With PBEsol+D3(BJ), we obtain for a neutral P interstitial in Ga3PAs2 (space group Imm2) (30-atom cell) (remark: doubtful) a net spin moment of the cell of 0.253 μB and a largest spin moment on one atom of 0.029 μB. Calculations on an ultrathin sheet of TiSSe (space group P63mc) (4 monolayers) with r2SCAN+rVV10 yield a work function of 5.57 eV.